| crystal | space group | expt. | functional | computed energy gap [eV] |
|---|---|---|---|---|
| Al2(SeO3)3 | P6_3/m, No. 176 | - | r²SCAN | 5.34 |
| Pb2MnTeO6 | Fm-3m, No. 225 | - | r²SCAN+U | 1.64 |
| Sr2In2O5 | C2/m, No. 12 | - | r²SCAN | 2.22 |
| YScO3 | Imma, No. 74 | YScO3 (amorphous): band gap 6.0 eV (film) | r²SCAN | 4.20 |
| Sr4PbI4 | C2/m, No. 12 | - | r²SCAN+rVV10 | 0.37 |
| mawbyite (PbFe2(AsO4)2(OH)2) | - | - | r²SCAN+U | 2.29 |
| Li4PbO4 | Cmcm, No. 63 | - | r²SCAN | 1.95 |
| pyrite-type SnO2 | Pa-3, No. 205 | SnO2 (rutile, P42/mnm): band gap 3.7 eV (0 K) | r²SCAN | 1.59 |